Calculated properties

When the aqueous silicon oxynitride etch step in which water breaks the Si-N bond of the model cluster Si(OSiH3)(NH2)2-NHSiH3 with the help of H3PO4 (3 further explicit waters, etchant at 1 mol/L, associative path) is calculated with PBE0-D3(BJ)/SMD//B3LYP-D4 (remark: this method missed its lab check; probably overstates the barrier, as another protonated group would leave first; ωB97M-V's Si-N barriers are far below those from measured etch rates), the ΔG‡(25 °C, largest rise from reactants or any earlier minimum, incl. off-path) is 87.1 kJ mol⁻¹ and the log10(k_Eyring/s⁻¹) per bond at 25 °C with 1 mol/L etchant is -2.5.
We ran ωB97M-V/SMD//B3LYP-D4 on the aqueous oxidation of the Si-H bond of Si(OH)3-H by HO2⁻ (3 further explicit waters, etchant at 1 mol/L, multistep oxidation) (remark: this method missed its lab check; probably too high, as this functional overestimates saddles with a long O-O bond) and found that its Gibbs free energy barrier at 25 °C (largest rise from the reactants or any preceding minimum) is 65.2 kJ mol⁻¹, its log10(k_Eyring/s⁻¹) per bond at 25 °C with 1 mol/L etchant is 1.4 and its base-10 logarithm of the second-order rate constant per bond in L/(mol·s) from the Eyring equation at 25 °C and infinite dilution is 3.0.
We ran DLPNO-CCSD(T)/CBS//B3LYP-D4 plus ωB97M-V/SMD solvation on the aqueous cleavage of the Si-H bond of SiH(SiH3)2-H (a cluster model of silicon) by HF2⁻ with NH4⁺ (3 further explicit waters, etchant at 1 mol/L, its parts already together, associative path) (remark: this method missed its lab check) and found that its Gibbs free energy barrier at 25 °C (largest rise from the reactants or any preceding minimum) is 94.5 kJ mol⁻¹ and its log10 of the pseudo-first-order Eyring rate constant per bond in s⁻¹ at 25 °C and 1 mol/L preassociated etchant is -3.8.
We ran ωB97M-V/C-PCM//B3LYP-D4 on the breaking of the Zr-O bond in a cluster model of ZrO2, ZrF3-OZr(OH)3, on reaction with HF in the aqueous phase (3 further explicit waters, etchant at 1 mol/L, a path on which the metal first binds the new group) (remark: this method missed its lab check; another path, with a much lower barrier, may be taken instead; the metal has fewer neighbors than in many solids, so may react far more easily than its film; the metal may hold too few waters; ωB97M-V's barriers on metals are below measured ones; forms with a further bridge, which can be much lower, were left out) and found that its Gibbs free energy barrier at 25 °C (largest rise from the reactants or any preceding minimum) is 66.6 kJ mol⁻¹ and its log10(k_Eyring/s⁻¹) per bond at 25 °C with 1 mol/L etchant is 1.1.
We ran ωB97M-V/C-PCM//B3LYP-D4 on Si-Si bond cleavage by aqueous OH⁻ in the Si(OSiH3)3-SiH3 cluster model of silicon beneath its native oxide (3 further explicit waters, etchant at 1 mol/L, associative path) (remark: this method missed its lab check) and found that its Gibbs free energy barrier at 25 °C (largest rise from the reactants or any preceding minimum) is 48.0 kJ mol⁻¹ and its log10(k_Eyring/s⁻¹) per bond at 25 °C with 1 mol/L etchant is 4.4.
When F⁻-mediated splitting of Sn(OH)3-OSn(OH)3 (SnO2 model cluster) at its Sn–O bond under aqueous conditions (3 further explicit waters, etchant at 1 mol/L, a path on which the metal first binds the new group) is calculated with r²SCAN-D4/SMD//B3LYP-D4 (remark: this method missed its lab check; another path, with a much lower barrier, may be taken instead; the metal has fewer neighbors than in many solids, so may react far more easily than its film; the metal may hold too few waters; ωB97M-V's barriers on metals are below measured ones; forms with a further bridge, which can be much lower, were left out), the Gibbs free energy barrier at 25 °C (largest rise from the reactants or any preceding minimum) is 40.1 kJ mol⁻¹ and the log10(k_Eyring/s⁻¹) per bond at 25 °C with 1 mol/L etchant is 5.8.
We ran ωB97M-V/SMD//B3LYP-D4 on the aqueous cleavage of the Si-N bond of Si(NH2)2(OH)-NH2 (a cluster model of silicon nitride) by HF (3 further explicit waters, etchant at 1 mol/L, an alternative to the lowest path found, associative path) (remark: this method missed its lab check; ωB97M-V's Si-N barriers are far below those from measured etch rates) and found that its Gibbs free energy barrier at 25 °C (largest rise from the reactants or any preceding minimum) is 20.0 kJ mol⁻¹.
We ran LC-ωPBE-D3(BJ)/SMD//B3LYP-D4 on the wet-etch step in which aqueous HF2⁻ breaks the Si-O bond of the SiO2 cluster model Si(OH)3-OSi(OH)3 (4 further explicit waters, etchant at 1 mol/L, an alternative to the lowest path found, associative path) (remark: this method missed its lab check) and found that its Gibbs free energy barrier at 25 °C (largest rise from the reactants or any preceding minimum) is 44.6 kJ mol⁻¹.
We ran ωB97M-V/C-PCM//B3LYP-D4 on Si(SiH3)3-Br + H2O (aqueous Si-Br cleavage assisted by NH3, cluster model of halogen-etched Si) (3 further explicit waters, etchant at 1 mol/L, direct path with no adduct) (remark: this method missed its lab check; rough, as its top isn't a saddle) and found that its Gibbs free energy barrier at 25 °C (largest rise from the reactants or any preceding minimum) is 32.5 kJ mol⁻¹ and its log10(k_Eyring/s⁻¹) per bond at 25 °C with 1 mol/L etchant is 7.1.
When the aqueous reaction between the HF2⁻ anion and SiF3-H that breaks the Si–H bond (3 further explicit waters, etchant at 1 mol/L, an alternative to the lowest path found, associative path) is calculated with DLPNO-CCSD(T)/CBS//B3LYP-D4 plus ωB97M-V/SMD solvation (remark: this method missed its lab check; rough, as a constrained structure stands in for a saddle), the Gibbs free energy barrier at 25 °C (largest rise from the reactants or any preceding minimum) is 32.9 kJ mol⁻¹.
We ran LC-ωPBE-D3(BJ)/SMD//B3LYP-D4 on the scission of the Si-N bond of Si(NH2)3-NHSiH3 (a Si3N4 model cluster) by H2F3⁻ in aqueous solution (3 further explicit waters, etchant at 1 mol/L, associative path) (remark: this method missed its lab check; probably overstates the barrier, as another protonated group would leave first; ωB97M-V's Si-N barriers are far below those from measured etch rates) and found that its Gibbs free energy barrier at 25 °C (largest rise from the reactants or any preceding minimum) is 39.3 kJ mol⁻¹ and its log10(k_Eyring/s⁻¹) per bond at 25 °C with 1 mol/L etchant is 5.9.
We ran ωB97M-V/SMD//B3LYP-D4 on the aqueous cleavage of the Si-N bond of Si(OH)2-NH in the ring Si(OH)2NH(SiH2NH)2 (a cluster model of silicon nitride) by HF with H3O⁺ (3 further explicit waters, etchant at 1 mol/L, its parts already together, associative path) (remark: this method missed its lab check; ωB97M-V's Si-N barriers are far below those from measured etch rates) and found that its Gibbs free energy barrier at 25 °C (largest rise from the reactants or any preceding minimum) is 21.1 kJ mol⁻¹ and its log10 of the pseudo-first-order Eyring rate constant per bond in s⁻¹ at 25 °C and 1 mol/L preassociated etchant is 9.1.
We ran ωB97M-V/C-PCM//B3LYP-D4 on the breaking of the Ta-O bond in a cluster model of Ta2O5, TaO(OH)2-OTaO(OH)2, on reaction with NH3 in the aqueous phase (3 further explicit waters, etchant at 1 mol/L, a path on which the metal first binds the new group) (remark: this method missed its lab check; the metal has fewer neighbors than in many solids, so may react far more easily than its film; the metal may hold too few waters; ωB97M-V's barriers on metals are below measured ones; forms with a further bridge, which can be much lower, were left out) and found that its Gibbs free energy barrier at 25 °C (largest rise from the reactants or any preceding minimum) is 86.0 kJ mol⁻¹ and its log10(k_Eyring/s⁻¹) per bond at 25 °C with 1 mol/L etchant is -2.3.
When the aqueous cleavage of the Si-O bond of Si(CH3)(OH)2-OH (a cluster model of a low-k organosilicate) by HF (3 further explicit waters, etchant at 1 mol/L, an alternative to the lowest path found, associative path) is calculated with ωB97M-V/C-PCM//B3LYP-D4 (remark: this method missed its lab check), the Gibbs free energy barrier at 25 °C (largest rise from the reactants or any preceding minimum) is 85.5 kJ mol⁻¹.
When Si–N bond cleavage by HF together with H3O⁺ in the silicon nitride cluster model Si(NHSiH3)F2-NHSiH3 in aqueous solution (3 further explicit waters, etchant at 1 mol/L, its parts already together, associative path) is calculated with LC-ωPBE-D3(BJ)/SMD//B3LYP-D4 (remark: this method missed its lab check; ωB97M-V's Si-N barriers are far below those from measured etch rates), the Gibbs free energy barrier at 25 °C (largest rise from the reactants or any preceding minimum) is 54.7 kJ mol⁻¹ and the log10 of the pseudo-first-order Eyring rate constant per bond in s⁻¹ at 25 °C and 1 mol/L preassociated etchant is 3.2.
When the aqueous silicon oxynitride etch step in which water breaks the Si-N bond of the model cluster Si(OSiH3)3-NHSiH3 with the help of H3PO4 (3 further explicit waters, etchant at 1 mol/L, associative path) is calculated with LC-ωPBE-D3(BJ)/SMD//B3LYP-D4 (remark: this method missed its lab check; ωB97M-V's Si-N barriers are far below those from measured etch rates), the Gibbs free energy barrier at 25 °C (largest rise from the reactants or any preceding minimum) is 58.9 kJ mol⁻¹ and the log10(k_Eyring/s⁻¹) per bond at 25 °C with 1 mol/L etchant is 2.5.